Simulation summary

formula  system  method  shortest nonbonded distance from adsorbate C to surface Se [Å]  largest change in C-O bond length on adsorption [Å]
CO adsorbed on single-layer MoSe₂ without a substrate  coverage 0.66 per nm², intact  r2SCAN+rVV10  3.58  0.001